Simulation summary

According to r2SCAN molecular dynamics, the recoil ejection of AlCl3 from the surface of reconstructed amorphous Al2O3 with OH, plus 5.4 HCl per nm² (individual trajectory after a 5.273 eV surface-normal kick toward the vacuum on AlCl3 as a whole, linked to the slab by 1 Al–O bond, its Al located 1.57 Å below the uppermost atom, 1.11 nm² cell at 0 K) (remark: may be off, as the trajectory didn't conserve energy well; a learned potential made the glass) has a magnetic moment within the AlCl3's atomic spheres (at 19.3 fs) of 0.00 μB, a magnetic moment within the AlCl3's atomic spheres (at 41.8 fs) of 0.00 μB, a magnetic moment within the AlCl3's atomic spheres (at 73.3 fs) of 0.00 μB, a magnetic moment within the AlCl3's atomic spheres (at 158.8 fs) of 0.00 μB, a magnetic moment within the AlCl3's atomic spheres (at 337.3 fs) of 0.00 μB and a magnetic moment within the AlCl3's atomic spheres (at 464.8 fs) of 0.00 μB.